{"compound": "cubic ZrSiO4", "space_group": "F-43m, No. 216", "method": "LAK", "lowest q = 0 optical phonon frequency ν_opt (minus sign if imaginary) [cm^-1]": 38.84}
{"compound": "rhombohedral Ni5CuSe6", "space_group": "R-3, No. 148", "method": "MACE-MPA-0 (machine-learned potential)", "lowest q = 0 optical phonon frequency ν_opt (minus sign if imaginary) [cm^-1]": 59.10}
{"compound": "Mo5Co3Pt2", "space_group": "P4/mmm", "method": "MACE-MPA-0 (machine-learned potential)", "lowest q = 0 optical phonon frequency ν_opt (minus sign if imaginary) [cm^-1]": 54.32}
{"compound": "rhombohedral Zn2SeTe", "space_group": "R-3m, No. 166", "method": "PET-OMAD-S (machine-learned potential)", "lowest q = 0 optical phonon frequency ν_opt (minus sign if imaginary) [cm^-1]": 18.22}